Calculated properties

When a 2D sheet of ordered W0.5Mo0.5Te2 in Pmma, no. 51 (1 layer) is calculated with r²SCAN, the calculated smallest valence-to-conduction band gap at the same k-point is 1.204 eV.
We ran r2SCAN+D3(BJ) on SrAg2Si2 in I4/mmm and found that its calculated band gap Eg is 0.00 eV.
When a (110)-oriented slab of SrCaPBr (about 9 Å thick (on the ordered crystal's own axes), with Zn for the outermost Ca) is calculated with HSE06, the calculated band gap Eg is 0.00 eV.
When a 2D sheet of 1T-hafnium disulfide in P-3m1, no. 164 (5 layers) is calculated with PBE0@PBE, the calculated smallest valence-to-conduction band gap at the same k-point is 3.521 eV.
We ran LDA on CsFeS2 in Imm2, no. 44 and found that its maximum spin magnetic moment on a single atom is 3.089 Bohr magnetons.
When the neutral S vacancy (next to 2 Hf and 1 Zr) in ordered Hf0.5Zr0.25Ti0.25S2 in P2/m, no. 10 (24-atom cell) is calculated with PBE+D3(BJ) (remark: doubtful: the moment doesn't fit the electron count, so bands are partly filled on this k-mesh), the net spin magnetic moment per cell is 1.112 Bohr magnetons and the maximum spin magnetic moment on a single atom is 0.194 Bohr magnetons.
When the (010) surface plane of TaNbO5 in Cm, no. 8 (7.7 Å film) is calculated with PBE0@PBE, the calculated band gap Eg is 5.05 eV.
We ran PBEsol on the (11-20) surface plane of AlBNAs in R3m, no. 160 (9.8 Å film) and found that its surface energy σ is 1.19 J/m².
When the (100) surface plane of VW in Cmmm, no. 65 (9.3 Å film) is calculated with PET-OMAD-S (machine-learned potential), the surface energy σ is 3.60 J/m².
We ran PBE on ordered NbAs1.5P0.5 in C2/m, no. 12 and found that its calculated band gap Eg is 0.00 eV.
We ran PBEsol on the (110) surface plane of zinc blende Si0.5Ge0.5 (3.9 Å film, hydrogen-capped) and found that its CBM depth below vacuum is 2.87 eV.
When the (10-11) surface plane of NiFe in R-3m, no. 166 (8.5 Å film) is calculated with EAM (force field), the surface energy σ is 1.74 J/m².
When the (111) surface plane of thallium hexachlorostannate in Fm-3m, no. 225 (11.9 Å film) is calculated with PBE, the ionisation energy is 7.36 eV.
We ran SevenNet-l3i5 (machine-learned potential) on TiNbSi2 in Immm, no. 71 and found that its isotropic shear modulus μ (Hill approximation) is 21.66 GPa and its Young's modulus E in the Hill approximation is 61.91 GPa.
We ran PBE+D3(BJ) on the neutral Zn self-interstitial in Zn6SSe5 in P3m1, no. 156 (48-atom cell) and found that its maximum spin magnetic moment on a single atom is 0.000 Bohr magnetons.
When the (100) surface plane of ordered Ge0.5Si0.5O2 in Pmn21, no. 31 (4.2 Å film) is calculated with SevenNet-0+D3(BJ) (machine-learned potential), the surface energy σ is 2.16 J/m².
When the (100) surface of WGeSi in I4mm (4.9 Å film) is calculated with PBEsol, the D(E) averaged from about 0.2 eV below to about 0.2 eV above EF is 0.479 states/eV per atom.
We ran r²SCAN on Rb3As5O9 in P31m, no. 157 and found that its cell parameter a is 8.432 Å and its lattice constant c is 5.749 Å.
We ran HSEsol on the (11-20) surface plane of CuPt-ordered Ga0.5Al0.5As (8.1 Å film) and found that its CBM depth below vacuum is 3.92 eV.
We ran PBE on V2NbBC2 in P3m1, no. 156 and found that its mass density is 6.310 g/cc, its average nearest-neighbor distance ⟨dNN⟩ is 2.133 Å, its cell parameter a is 3.061 Å, its lattice constant c is 7.448 Å, its average distance d_avg from C to the 6 nearest atoms is 2.136 Å and its average distance d_avg from B to the 6 nearest atoms is 2.211 Å.
We ran revPBE+D3(BJ) on the (110) surface plane of zinc tin antimonide in I-42d, no. 122 (6.7 Å film) (remark: doubtful: it includes the strain energy of another functional's geometry) and found that its surface energy σ is 0.72 J/m².
When a 2D sheet of MoReS4 in Cm, no. 8 (2 layers) is calculated with PBE+D3(BJ), the WF is 4.43 eV.
We ran MACE-MPA-0+D3(BJ) (machine-learned potential) on neutral antisite Y on the Nb sublattice (6-fold site) in YScNb2O8 in P2, no. 3 (24-atom cell, from the pure elements) and found that its formation enthalpy is 2.23 eV.
We ran PBEsol+D3(BJ) on a 2D sheet of ordered SnS1.5Se0.5 in Cm, no. 8 (1 layer) (remark: doubtful) and found that its ionisation energy is 6.25 eV.